First-principles data

Task: estimate the optB88-vdW//rev-vdW-DF2 result for SiH2F* → SiH2* + F* on the Si-terminated tetragonal WSi2(112) surface (remark: the same calculation in rev-vdW-DF2 missed its lab check).
Answer: activation energy from the adsorbed reactant 0.75 eV

Task: estimate the r2SCAN+rVV10//rev-vdW-DF2 result for PH2* ⟶ PH* + H* at the Si-terminated (011) facet of PtSi (lattice constants b < a < c) (remark: the same calculation in rev-vdW-DF2 missed its lab check; the barrier may be too low, as DFT didn't follow the whole path).
Answer: activation energy from the adsorbed reactant 0.92 eV